{"formula": "rhombohedral SbGaAs2", "sg": "R3m", "xc": "DFT-PBEsol", "remark": "doubtful: the cell is unstable against strain in DFT", "elastic modulus C11 [GPa]": 83.81, "elastic modulus C12 [GPa]": 31.63, "elastic modulus C13 [GPa]": 15.11, "elastic modulus C33 [GPa]": 45.23, "elastic modulus C44 [GPa]": -14.98}
{"formula": "cubic Li2O", "sg": "Pn-3m", "xc": "SevenNet-l3i5 (machine-learned potential)", "remark": "doubtful: the cell is unstable against strain in DFT", "elastic modulus C11 [GPa]": 43.19, "elastic modulus C12 [GPa]": 53.90, "elastic modulus C44 [GPa]": 27.22}
{"formula": "Pb2CO2", "sg": "I-4m2", "xc": "PBE+D3(BJ)", "remark": "doubtful: the cell is unstable against strain in DFT", "elastic modulus C11 [GPa]": 147.8, "elastic modulus C12 [GPa]": 50.74, "elastic modulus C13 [GPa]": 40.53, "elastic modulus C33 [GPa]": 95.51, "elastic modulus C44 [GPa]": -381.3}
{"formula": "rhombohedral ordered PdGe0.25Si0.75", "sg": "R3", "xc": "PET-OMat-S (machine-learned potential)", "elastic modulus C11 [GPa]": 179.8, "elastic modulus C12 [GPa]": 112.3, "elastic modulus C13 [GPa]": 113.2, "elastic modulus C33 [GPa]": 147.6, "elastic modulus C44 [GPa]": -0.13}
{"formula": "MgGeSi2As4", "sg": "I-4", "xc": "PET-OMat-S (machine-learned potential)", "elastic modulus C11 [GPa]": 86.78, "elastic modulus C12 [GPa]": 50.06, "elastic modulus C13 [GPa]": 39.71, "elastic modulus C33 [GPa]": 42.32, "elastic modulus C44 [GPa]": 15.47}
{"formula": "trigonal SbTaC2", "sg": "P3m1", "xc": "PET-MAD-S 1.6 (machine-learned potential)", "elastic modulus C11 [GPa]": 214.4, "elastic modulus C12 [GPa]": 134.3, "elastic modulus C13 [GPa]": 7.67, "elastic modulus C33 [GPa]": 49.69, "elastic modulus C44 [GPa]": -27.51}
{"formula": "rhombohedral AgSbO3", "sg": "R-3", "case": "at the lattice parameters of NaSbO3", "xc": "CHGNet 0.3.0 (machine-learned potential)", "elastic modulus C11 [GPa]": 161.5, "elastic modulus C12 [GPa]": 105.3, "elastic modulus C13 [GPa]": 78.54, "elastic modulus C33 [GPa]": 93.66, "elastic modulus C44 [GPa]": -19.14}
{"formula": "Pt", "sg": "Fm-3m", "xc": "GFN1-xTB (tight binding)", "elastic modulus C11 [GPa]": 196.4, "elastic modulus C12 [GPa]": 191.7, "elastic modulus C44 [GPa]": -23.24, "experiment": "C11 347 GPa (fcc), C12 250.7 GPa (cubic, single crystal), C44 76.5 GPa (single crystal, 300 K)"}
{"formula": "rhombohedral Ni3SnAgLiO8", "sg": "R3m", "xc": "PET-OMat-S (machine-learned potential)", "elastic modulus C11 [GPa]": 136.9, "elastic modulus C12 [GPa]": 85.41, "elastic modulus C13 [GPa]": 73.48, "elastic modulus C33 [GPa]": 176.7, "elastic modulus C44 [GPa]": -5.57}
{"formula": "B2 TiPt", "sg": "Pm-3m", "xc": "MACE-MPA-0 (machine-learned potential)", "elastic modulus C11 [GPa]": 93.47, "elastic modulus C12 [GPa]": 162.7, "elastic modulus C44 [GPa]": 51.93}
{"formula": "rhombohedral Cu4AgCo", "sg": "R-3m", "xc": "MACE-MPA-0 (machine-learned potential)", "remark": "doubtful: it relaxed to a cell whose proportions differ from the given one's by over 8%", "elastic modulus C11 [GPa]": 51.34, "elastic modulus C12 [GPa]": 88.15, "elastic modulus C13 [GPa]": 80.17, "elastic modulus C33 [GPa]": 112.8, "elastic modulus C44 [GPa]": 50.98}
{"formula": "RuCoSi4", "sg": "R-3m", "xc": "MACE-MPA-0 (machine-learned potential)", "remark": "doubtful: it relaxed to a cell whose proportions differ from the given one's by over 8%", "elastic modulus C11 [GPa]": 197.9, "elastic modulus C12 [GPa]": 142.5, "elastic modulus C13 [GPa]": 149.4, "elastic modulus C33 [GPa]": 218.6, "elastic modulus C44 [GPa]": 30.06}
{"formula": "hexagonal CuBa2Se3", "sg": "P-6", "xc": "PET-OMat-S (machine-learned potential)", "elastic modulus C11 [GPa]": 40.61, "elastic modulus C12 [GPa]": 49.08, "elastic modulus C13 [GPa]": 8.69, "elastic modulus C33 [GPa]": 62.25, "elastic modulus C44 [GPa]": -0.03}
{"formula": "GaBO3", "sg": "R-3c", "case": "on the lattice of InBO3", "xc": "PET-OMat-S (machine-learned potential)", "elastic modulus C11 [GPa]": 44.28, "elastic modulus C12 [GPa]": 165.5, "elastic modulus C13 [GPa]": -6.21, "elastic modulus C33 [GPa]": 109.3, "elastic modulus C44 [GPa]": 4.58}
{"formula": "Ti3FeSi4", "sg": "R3", "xc": "PET-OMat-S (machine-learned potential)", "elastic modulus C11 [GPa]": 209.9, "elastic modulus C12 [GPa]": 141.5, "elastic modulus C13 [GPa]": 94.61, "elastic modulus C33 [GPa]": 251.0, "elastic modulus C44 [GPa]": 34.43}
{"formula": "cubic Na2O", "sg": "Pn-3m", "case": "at the lattice parameters of Ag2O", "xc": "optB88-vdW", "elastic modulus C11 [GPa]": 40.42, "elastic modulus C12 [GPa]": 56.49, "elastic modulus C44 [GPa]": 9.35}
{"formula": "tetragonal Ca2NaSb3O10", "sg": "P4/mmm", "xc": "DFT-PBE", "remark": "doubtful: the cell is unstable against strain in DFT", "elastic modulus C11 [GPa]": 216.3, "elastic modulus C12 [GPa]": 5.74, "elastic modulus C13 [GPa]": 54.05, "elastic modulus C33 [GPa]": 110.6, "elastic modulus C44 [GPa]": -221.5}
{"formula": "D03 GaFe3", "xc": "DFT-r2SCAN", "remark": "doubtful: the run may have ended in a false, metastable or unconverged electronic or spin state", "elastic modulus C11 [GPa]": 36.77, "elastic modulus C12 [GPa]": 218.3, "elastic modulus C44 [GPa]": 52.83}
{"formula": "cubic CdRuFe2", "sg": "Fm-3m", "xc": "SevenNet-l3i5 (machine-learned potential)", "elastic modulus C11 [GPa]": 147.3, "elastic modulus C12 [GPa]": 150.2, "elastic modulus C44 [GPa]": -22.91}
{"formula": "CaHfAu10", "sg": "P6/mmm", "xc": "PET-OMat-S (machine-learned potential)", "elastic modulus C11 [GPa]": 148.2, "elastic modulus C12 [GPa]": 111.0, "elastic modulus C13 [GPa]": 81.46, "elastic modulus C33 [GPa]": 157.8, "elastic modulus C44 [GPa]": -0.12}
{"formula": "rhombohedral NbBiLi2O6", "sg": "R-3", "xc": "CHGNet 0.3.0 (machine-learned potential)", "elastic modulus C11 [GPa]": 96.98, "elastic modulus C12 [GPa]": -14.94, "elastic modulus C13 [GPa]": 110.2, "elastic modulus C33 [GPa]": 123.1, "elastic modulus C44 [GPa]": 55.30}
{"formula": "tetragonal ordered Cd0.5Zn0.5O", "sg": "P-4m2", "case": "at the lattice parameters of MgZnO2", "xc": "DFT-PBE", "elastic modulus C11 [GPa]": 230.2, "elastic modulus C12 [GPa]": 209.0, "elastic modulus C13 [GPa]": 219.8, "elastic modulus C33 [GPa]": 197.6, "elastic modulus C44 [GPa]": -38.50}
{"formula": "tetragonal TiAl2BaO6", "sg": "P4/mmm", "xc": "rigid-ion Morse (force field)", "elastic modulus C11 [GPa]": 176.0, "elastic modulus C12 [GPa]": 243.9, "elastic modulus C13 [GPa]": 128.2, "elastic modulus C33 [GPa]": 298.9, "elastic modulus C44 [GPa]": 6.05}
{"formula": "tetragonal Al2Zn2Rb", "sg": "I4/mmm", "xc": "PET-OMat-S (machine-learned potential)", "remark": "doubtful: it relaxed to a cell whose proportions differ from the given one's by over 8%", "elastic modulus C11 [GPa]": 57.61, "elastic modulus C12 [GPa]": 7.10, "elastic modulus C13 [GPa]": 28.59, "elastic modulus C33 [GPa]": 43.89, "elastic modulus C44 [GPa]": -3.79}
{"formula": "AlB2P2N", "sg": "P3m1", "xc": "DFT-PBE", "remark": "doubtful: the cell is unstable against strain in DFT", "elastic modulus C11 [GPa]": 236.6, "elastic modulus C12 [GPa]": 83.19, "elastic modulus C13 [GPa]": 45.32, "elastic modulus C33 [GPa]": 98.44, "elastic modulus C44 [GPa]": -292.3}
{"formula": "PF4Cl", "sg": "P4/nmm", "xc": "PET-MAD-S 1.6 (machine-learned potential)", "elastic modulus C11 [GPa]": 26.25, "elastic modulus C12 [GPa]": 24.31, "elastic modulus C13 [GPa]": 6.82, "elastic modulus C33 [GPa]": 20.79, "elastic modulus C44 [GPa]": -1.22}
{"formula": "cubic AlRu2W", "sg": "Fm-3m", "xc": "DFT-PBE", "elastic modulus C11 [GPa]": 270.1, "elastic modulus C12 [GPa]": 252.5, "elastic modulus C44 [GPa]": 117.3, "Poisson's ratio (Voigt–Reuss–Hill average)": 0.414}
{"formula": "hexagonal AgRb5Te3", "sg": "P-62m", "xc": "PET-OMat-S (machine-learned potential)", "elastic modulus C11 [GPa]": 19.78, "elastic modulus C12 [GPa]": 19.24, "elastic modulus C13 [GPa]": -1.67, "elastic modulus C33 [GPa]": 16.67, "elastic modulus C44 [GPa]": -1.21}
{"formula": "TaWNb", "sg": "P3m1", "xc": "PET-OMat-S (machine-learned potential)", "elastic modulus C11 [GPa]": 248.3, "elastic modulus C12 [GPa]": 176.7, "elastic modulus C13 [GPa]": 155.8, "elastic modulus C33 [GPa]": 306.6, "elastic modulus C44 [GPa]": 6.38}
{"formula": "rhombohedral YAgS2", "sg": "R-3m", "case": "at the lattice parameters of NaYS2", "xc": "DFT-PBE", "elastic modulus C11 [GPa]": 99.10, "elastic modulus C12 [GPa]": 39.57, "elastic modulus C13 [GPa]": 26.14, "elastic modulus C33 [GPa]": 55.64, "elastic modulus C44 [GPa]": -15.91}
{"formula": "cubic GdTh", "sg": "Pm-3m", "xc": "SevenNet-0 (machine-learned potential)", "remark": "not the ground state", "elastic modulus C11 [GPa]": 33.23, "elastic modulus C12 [GPa]": 45.75, "elastic modulus C44 [GPa]": 9.16}
{"formula": "rhombohedral NbKSe3", "sg": "R3m", "xc": "DFT-PBE", "remark": "doubtful: the cell is unstable against strain in DFT", "elastic modulus C11 [GPa]": 60.84, "elastic modulus C12 [GPa]": 32.48, "elastic modulus C13 [GPa]": 21.41, "elastic modulus C33 [GPa]": 50.81, "elastic modulus C44 [GPa]": -7.03}